With r2SCAN with HSE06 band edges, we obtain for a CdRu gate on amorphous Al₂O₃ (remark: a learned potential made the glass; doubtful) a hole barrier height of 4.47 eV.
Calculations on W3Au on amorphous Al2O3 with r2SCAN with HSE06 band edges (remark: a learned potential made the glass; doubtful) yield a hole barrier height of 3.90 eV.
Calculations on a PtZr gate on amorphous ZrO₂ with r2SCAN with HSE06 band edges (remark: a learned potential made the glass; doubtful) yield a hole barrier height of 4.09 eV.
Calculations on Cu(100) on a Bi₂O₂Te(103) substrate with r2SCAN+rVV10 with HSE06 band edges (remark: this method failed a lab check: a barrier's change between two metals on one substrate) yield a hole barrier height of 0.618 eV.